At the Meep, on r²SCAN+rVV10 with the gap of HSE06 level, triclinic BaGa2SiS6 (P1) shows a WGP extinction ratio at 193 nm of 34.4 dB and a wire-grid polarizer transmittance at 193 nm of 20 %.